Mg in Fm-3m by PBE => density of states N(E) averaged over approximately EF ± 0.2 eV 0.475 states/eV per atom, mean magnitude of the group velocity on the Fermi surface 11.43 10⁵ m/s, VRH shear modulus G 14.78 GPa, E_Hill 38.92 GPa, elastic tensor component C11 45.40 GPa, elastic tensor component C12 30.52 GPa [lab value: Mg (P63/mmc): Young's modulus = 44.3 GPa (polycrystal, 293 K); Mg (hcp, P63/mmc): shear modulus = 17.2 GPa]
Ca2Hg3Sn in R-3m by WC (remark: doubtful: the k-mesh, or the interpolation on it, may be too coarse) => density of states N(E) averaged over approximately EF ± 0.2 eV 0.483 states/eV per atom